Task: estimate the r2SCAN+rVV10 result for adsorbed SiH$_2$ on the hydroxylated ($\bar{1}$11) surface of monoclinic ZrO$_2$, with 4.5 bridging OH groups per nm² (molecular adsorbate, areal density 0.75 nm⁻²) (remark: a bond of the surface opens).
Answer: shortest adsorbate–surface Si–Zr distance 2.80 Å, shortest adsorbate–surface Si–O distance 1.79 Å and largest Si-H bond length change upon adsorption -0.021 Å